## BaOsF6 (space group R-3m), (11-20) surface, 7.5 Å film
HSE06 results
calculated band gap: 2.23 eV

## Y3Zn2Ag (space group P-3m1, no. 164)
SCAN results
remark: doubtful: it includes the strain energy of another functional's geometry
energy of mixing from YAg and YZn in the Pm-3m structure: 0.658 meV/atom